First-principles data

Ir substituting for Rh in In3Rh2Sc3 (space group P-62m) (1 in 6) was studied in r²SCAN+SOC, where its density of states within about 0.4 eV of the Fermi level equals 0.570 states/eV per atom.
Within hybrid DFT (HSE06), the (001) surface plane of BiLaO4 (space group C2/c) (6.2 Å film) is found to have a mean distance to the nearest neighbour of 2.115 Å, a distance between the film's outermost nuclei of 5.368 Å and a shortest distance between two atoms of 2.002 Å.
Within BEEF-vdW, neutral Cu on the Rh site (next to 4 Al and 4 Cu) in Al3CuRh4 (space group Pmmm) (32-atom cell) is found to have a density of states within about 0.4 eV of the Fermi level of 0.331 states/eV per atom.
Within DFT (r2SCAN), Zn substituting for In (next to 4 Po) in In2AgPo3At (space group P1) (1 in 8) is found to have a calculated gap between filled and empty levels of 0.000 eV.